First-principles data

yttrium iron silicide Y2Fe3Si [P63/mmc, No. 194], (10-10)-oriented surface, 4.4 Å slab by HSE06 (remark: doubtful: it includes the strain energy of another functional's geometry) → surface energy 0.99 J/m2
Ba2CoB2O6(100) surface [C2/m, No. 12], 12.5 Å slab by PBEsol+DMFT (remark: not the ground state) → highest long-lived on-site d-electron moment in the paramagnetic (PM) phase 2.907 Bohr magnetons, largest instantaneous d-electron local moment 2.924 Bohr magnetons
Zn3Cd5S8 [Cm] by PBEsol → ΔEf -0.68 eV atom⁻¹
Pt2Au2Cu3 [P-1], neutral Pt-on-Au antisite, 28-atom cell by LDA → density of states within about 0.4 eV of the Fermi energy 0.501 states/eV per atom